DFT results

| formula | symmetry | system | functional | remark | valence band maximum below the vacuum level [eV] | expt. |
|---|---|---|---|---|---|---|
| ilmenite NiTiO3(0001) slab | #148 | 18.4 Å thick film | PBE | - | 6.89 | - |
| ordered GaTe0.375Se0.125S0.5 | - | 2D slab | r²SCAN | doubtful | 5.89 | - |
| ScSbS3 | - | sheet | PBEsol | doubtful | 6.57 | - |
| SnO2(0001) slab | #154 | 8.3 Å thick film | PBE | - | 7.36 | SnO2 (P42/mnm): ionisation energy 7.9 eV |
| Cd2P3I | C2/c | (001) surface, 7.4 Å film | r²SCAN | doubtful: a missing or small moment may come from starting with too little spin, or none | 4.91 | - |
| Al2NP(11-20) slab | #160 | 5.2 Å thick film | PBE+D3(BJ) | - | 5.19 | - |
| AlN | F-43m | (110) surface, 15.5 Å film | PBEsol | - | 5.72 | AlN (P63mc): ionisation energy 9.5 eV (air-exposed epitaxial film, unchanged after sputter and anneal, synchrotron ARUPS) |
| MoS2 | - | neutral S vacancy in a sheet, under -2.4% of biaxial strain in its plane, 36-atom cell | HSE06 | doubtful | 6.41 | - |
| B2NAs | Cm | (010) surface, 8.4 Å film | PBEsol | - | 5.13 | - |
| BN | - | Ge substituting for N in a sheet, 1 in 16 | r²SCAN | - | 5.38 | - |
| BiSbTe3 | #10 | 2D slab, 1L | optB88-vdW | - | 5.26 | - |
| rock salt PbSe(110) slab | - | 4.4 Å thick film | PBE | - | 4.81 | - |
| ordered InSe0.5S0.5 | #160 | 2D slab, 1L | PBE+D3(BJ) | doubtful | 6.29 | - |
| LiBr | - | thin (001)-oriented layer, approximately 14 Å thick | PBE | - | 6.50 | - |
| ordered W0.5Mo0.5Te1.5Se0.5 | - | 2D slab | PW91 | doubtful | 4.97 | - |
| orthorhombic MgSiN2(010) slab | #33 | 16.2 Å thick film | PBE | - | 5.54 | - |